Crystal & Case & Functional & Electronic density of states near the Fermi level (within about 0.4 eV) [states/eV per atom] \\
\hline
CNb2S MAX phase & phosphorus replacing carbon, 1 in 8 & LAK & 0.447 \\